Calculated properties

Formula; Symmetry; System; Theory; me* [mₑ]
osmium selenide OsSe₂; #58; constrained to the FeSe₂ lattice; DFT (PBEsol); 0.35